Computed values

w-aluminium nitride, N-site vacancy paired with substitutional Ga on the Al site (V_{N}–Ga_{Al}), overall spin moment 0 μB when the defect charge is -1, 1 μB when it is -2, metastable arrangement when it is -1 by DFT (r2SCAN) (remark: a lower electronic state was found; such values missed their lab check) -> relaxation energy (charge -1, from the geometry of charge -2) 0.78 eV, Huang Rhys factor (charge -1, from the geometry of charge -2) 21, effective phonon energy (charge -1, along the -1/-2 configuration coordinate) 30 meV, relaxation energy (charge -2, from the geometry of charge -1) 0.90 eV, Huang Rhys factor (charge -2, from the geometry of charge -1) 22, effective phonon energy (charge -2, along the -1/-2 configuration coordinate) 35 meV
corundum (aluminum(III) oxide), Al self-interstitial (Al_{i}), overall spin moment 1 μB when the defect charge is 0, 0 μB when it is -1, metastable arrangement when it is -1 by DFT (r2SCAN) (remark: from an extrapolated curve; such values missed their lab check) -> relaxation energy (charge -1, from the geometry of charge 0) 1.38 eV, Huang Rhys factor (charge -1, from the geometry of charge 0) 25
4H-carborundum, substitutional vanadium on the Si site paired with substitutional Cl on the C site, on the quasi-cubic site of C and the quasi-cubic site of Si, net spin 2 μB at charge +2 and 3 μB at charge +1 by DD-r²SCAN (remark: the spin is unsure; such values missed their lab check) -> relaxation energy (charge +2, from the geometry of charge +1) 0.73 eV, Huang Rhys factor (charge +2, from the geometry of charge +1) 14, effective phonon energy (charge +2, along the +2/+1 configuration coordinate) 49 meV, relaxation energy (charge +1, from the geometry of charge +2) 0.41 eV, Huang Rhys factor (charge +1, from the geometry of charge +2) 8.1, effective phonon energy (charge +1, along the +2/+1 configuration coordinate) 44 meV
β-trisilicon tetranitride, N-site vacancy paired with substitutional Hf on the Si site (V_{N}–Hf_{Si}), N site, CN = 3 (Si), d_avg = 1.73 Å, M = 0 μB (q = -1), 1 μB (q = -2), metastable at q = -2 by DD-r²SCAN (remark: such values missed their lab check) -> relaxation energy (charge -1, from the geometry of charge -2) 0.70 eV, Huang Rhys factor (charge -1, from the geometry of charge -2) 13, effective phonon energy (charge -1, along the -1/-2 configuration coordinate) 45 meV, relaxation energy (charge -2, from the geometry of charge -1) 0.68 eV, Huang Rhys factor (charge -2, from the geometry of charge -1) 12, effective phonon energy (charge -2, along the -1/-2 configuration coordinate) 45 meV